1. quartz (silicon(IV) oxide) (P3221, no. 154), complex of a nitrogen-on-oxygen substitution and a boron-on-silicon substitution, charge 0, spin 1, about C1 symmetry, nucleus: Si with 3 O at 1.59 to 1.60 Å and 1 N at 1.78 Å, 1.78 Å from the atom with the most spin: HSE06 hybrid DFT (remark: the ground state is unsure; HSE06, which gave the structure, may spread the hole too far) local spin population from Voronoi analysis 0.013 electrons, atomic s spin population ρ_s (PAW sphere) -0.006 electrons, p-orbital spin population in the atom's PAW sphere -0.010 electrons, N_d↑ − N_d↓ in the atom's PAW sphere 0.008 electrons
2. zinc-blende gallium monophosphide, gallium monovacancy, global-minimum configuration found for each charge state: HSE06 hybrid DFT (remark: not checked against measurements) minimum principal component of the elastic dipole tensor, charge state -1, Fermi level at the valence band maximum (positive for expansion) -6.2 eV, intermediate principal double-force moment of the defect (elastic dipole, positive = expansive), charge -1, Fermi level at the top of the valence band -6.1 eV, largest eigenvalue of the defect force-dipole tensor at charge -1, with the Fermi level at the valence band edge (positive when the defect expands the lattice) -1.1 eV
3. aqueous [Hf(C3H6NO2)(OH)3(H2O)], distorted octahedral, singlet, ligand bound by 1 amine N and 1 carboxyl O; ligand, in any protonation state: β-alaninate: ωB97M-V/SMD//B3LYP-D4 with no outer waters Wiberg bond index (WBI) for Hf–O(carboxyl) 0.52, WBI of the Hf–N bond to the ligand's amino group 0.33, lowest Hf–OH WBI 0.82, WBI_max(Hf–OH) 0.87, Wiberg index of the hafnium–water bond 0.28
4. freestanding ZrO2 membrane with (001) faces and 6 cation layers, derived from the polar oIII polymorph (Pca2_1), c is the polar axis, NH on O sites at 2 per 27 Å² on each surface, faces assigned from the as-cleaved polarization: r²SCAN+rVV10 (remark: not checked against measurements; the film left that phase as it relaxed, and what it became depends on the search) ⟨M–O⟩ bond length of 3-coordinated O at the negative polar (P⁻) termination 2.11 Å, average Bader charge of O bonded to 3 cations at the negative polar face -1.33 e
5. single gas-phase pair of neutral Li and Mo atoms, lowest-lying state found, unrestricted orbitals: scalar-relativistic r²SCAN expectation value of the S² operator with the atoms 1.4 Å apart 3.75, expectation value of the S² operator with the atoms 1.5 Å apart 8.76, expectation value of the S² operator with the atoms 1.6 Å apart 8.77, expectation value of the S² operator with the atoms 1.8 Å apart 8.91, expectation value of the S² operator with the atoms 2 Å apart 8.91, expectation value of the S² operator with the atoms 2.2 Å apart 8.93
6. gas-phase ion-pair formation e⁻ + Si(vinyl) → Si⁻ + C2H3⁺ + e⁻: r²SCAN-D4//ωB97X-D3(BJ) (remark: not checked against measurements) E_th (thermochemical, 0 K) 10.60 eV
7. amorphous In-Ga-Zn-O (In:Ga:Zn = 5:1:3), O vacancy holding one H (charge 0; as H on metal; the missing O was bonded to 2 In, 1 Ga and 1 Zn; nearest metals In at 2.0 Å, In at 2.0 Å, In at 2.6 Å, In at 3.3 Å and Ga at 3.5 Å): HSE06 on r²SCAN geometries (remark: not checked against measurements; a learned potential made the glass; the structure isn't a minimum in HSE06; it may ionize in a larger cell; this form is never the stable one in HSE06) standard deviation σ of the entire In, Ga and H hyperfine pattern in ESR 338.9 mT, standard deviation σ of the entire In, Ga and H hyperfine pattern in ESR after removing the nucleus with the largest contribution 105.9 mT, participation ratio (PR) of the spin density as a fraction of a roughly 170-atom cell 0.055
8. argutite (germanium(IV) oxide), oxygen monovacancy, charge +1, spin 1/2, about C2v symmetry, nucleus: Ge with 6 O at 1.87 to 1.91 Å, 3.42 Å from the atom with the most spin, mean of 4 alike: PBEsol on HSE06 geometries (remark: this charge is never the stable one) ⁷³Ge quadrupolar coupling constant 15.3 MHz, local spin population from Voronoi analysis 0.005 electrons
9. MoBr3 adsorbed on Mo(321): detailed balance with unit sticking on RPBE//rev-vdW-DF2 (remark: the same calculation in rev-vdW-DF2 missed its lab check on binding energies; some starts fell apart, so it may be short-lived) log10(k_d/s⁻¹) for desorption at 200 °C -24.5, log10(k_d/s⁻¹) for desorption at 300 °C -17.1, log10(k_d/s⁻¹) for desorption at 400 °C -11.9
10. two CsCl-type RuAl(110) electrodes joined by 7.9 O atoms per nm², bottom-up layer sequence, 0° between close-packed rows: PBEsol + Landauer transport (remark: the same calculation in r2SCAN missed its lab check on sharp joins of pure metals; an idealized interface; its magnetic state is unsure) ASR (area-specific resistance) 1.88 fΩ m², ⟨R⟩, average electron reflection probability 72.0 %, areal Landauer conductance 0.3822 ×10¹⁵ S/m²
11. C substituting for S in free-standing monolayer 1T-SnS2: dielectric-dependent range-separated hybrid r²SCAN (remark: a further charge may be stable) lowest-energy charge state for a mid-gap Fermi level 1 e, highest stable charge state 1 e, minimum stable defect charge q_min -1 e
12. alpha-aluminum(III) oxide (R-3c, no. 167), arsenic-on-aluminum substitution, charge -3, spin 1/2, about C1 symmetry, nucleus: As with 2 O at 1.99 to 2.01 Å, part of the defect and with the most spin: r²SCAN on HSE06 geometries (remark: this charge is never the stable one; the sign means little, as η is near 1) ⁷⁵As nuclear quadrupole coupling constant -442 MHz
13. indium gallium zinc oxide (P2/m, no. 10), complex of a zinc monovacancy and an oxygen monovacancy, ordered cation arrangement, at the O site with 2 Ga and 2 Zn nearest neighbours, mean distance 1.99 Å, net magnetization 0 μB in charge state +2 and 1 μB in charge state +1, metastable structure in charge state +1: DD-r²SCAN (remark: one charge is never the lowest (negative U); from an extrapolated curve; such values missed their lab check) lattice relaxation energy in charge state +1, starting from the relaxed structure of charge state +2 1.12 eV, S (q = +1, from the q = +2 geometry) 42
14. gas-phase diatomic NbS dissociating to Nb + S: r²SCAN-D4//ωB97X-D3(BJ) (remark: not checked against measurements) BDE at 0 K 5.39 eV
15. Rh (Fm-3m), Sb on Rh's site at the coherent twin boundary on (111): RPBE on r²SCAN geometries (remark: not checked against measurements) E_seg at the site nearest the fault plane, negative for binding -0.035 eV, segregation energy at the lowest-energy site near the fault (negative = bound) -0.044 eV
16. one added water molecule (whole or as two hydroxyls) in amorphous In-Ga oxide (In:Ga = 2:1), at a site beside a void where it rests at charge 0 as two hydroxyls, with O bonded to Ga at 1.86 Å, In at 2.16 Å, and O bonded to Ga at 1.87 Å, In at 2.17 Å, Fermi level at the conduction band minimum, against water vapour: HISS (remark: a learned potential made the glass; not checked against measurements, and a related check on crystals missed; without dispersion; one site in one model) energy required to form the defect in charge state 0 -0.93 eV
17. GeSi3 (P-4m2), Y on Ge's site, an ordered alloy: HSE06 hybrid DFT distance between Y and its nearest neighbor Si in the 0 charge state 2.73 Å, magnitude of the Y displacement from its lattice site for defect charge 0 0.90 Å, distance between Y and its nearest neighbor Si in the -1 charge state 2.76 Å, magnitude of the Y displacement from its lattice site for defect charge -1 0.96 Å
18. V_O near the a-SiO2/a-InGaZnO4 interface, model 2, 0.5 Å into the a-SiO2 from interface 2: HISS (remark: one site in one model; includes a wider rearrangement of the stack; the same calculation in HSE06 missed its lab check) +2/0 CTL referenced to the VBM of amorphous InGaZnO4 3.26 eV
19. amorphous In-Zn-O with In:Zn = 1:1, In atom (bonded to 5 O at 2.02 to 2.30 Å) (the higher in coupling of 2 such), melt-quench model no. 1, without defects: r²SCAN with semicore states (remark: such values missed their lab check, which had only other elements; a learned potential made the glass) ¹¹⁵In C_Q -189 MHz
20. nickel monoaluminide (Pm-3m, no. 221), vacancy-mediated migration of lithium, substitutional on the Ni site, paired with V_Ni: RPBE on r²SCAN geometries (remark: not checked against measurements; an upper bound; activation energies built on it missed their lab check) activation energy for migration in three dimensions 2.46 eV, maximum saddle-point energy of the dopant-moving jumps, with the lowest dopant–vacancy pair as zero 1.58 eV
21. La3Pd4Zn4 (Immm, no. 71), r2SCAN-relaxed structure, a < b < c: r²SCAN + SOC + Boltzmann transport with a constant relaxation time (remark: the same calculation in r2SCAN missed its lab check on Hall coefficients for a constant mean free path) ordinary Hall coefficient R_0 at 295 K in a weak field parallel to a (negative for electron-like carriers) -3.38 ×10⁻¹⁰ m³/C, ordinary low-field Hall coefficient R_H for B ∥ b at 295 K (negative for electrons) 0.176 ×10⁻¹⁰ m³/C, low-field ordinary Hall coeff. (295 K, B ∥ c, n-type negative) -0.789 ×10⁻¹⁰ m³/C, directionally averaged low-field Hall coefficient R_0 at T = 295 K -1.33 ×10⁻¹⁰ m³/C
22. the reaction SiH2OH* → SiH2* + OH* on Ru(10-15): harmonic transition-state theory on r²SCAN+rVV10//rev-vdW-DF2 (remark: the same calculation in rev-vdW-DF2 missed its lab check on barriers; the barrier may be far too high, as the path may not begin at the reactant's lowest pose) log₁₀(k_−1/s⁻¹), reverse step, per site with θ = 1 for each reacting adsorbate, T = 300 °C 2.5
23. the gas-phase reaction Co2(CO)8 → 2 Co(CO)4: r²SCAN+rVV10//PBE0-D3(BJ) (remark: not checked against measurements) heat of dissociation at 298 K 126.7 kJ/mol
24. Mo(PF3)3 adsorbed on Si-terminated t-MoSi2(112): optB88-vdW//rev-vdW-DF2 (remark: the same calculation in rev-vdW-DF2 missed its lab check) formation energy ΔE_f with respect to solid molybdenum and gaseous HF, PH3 and H2 -7.81 eV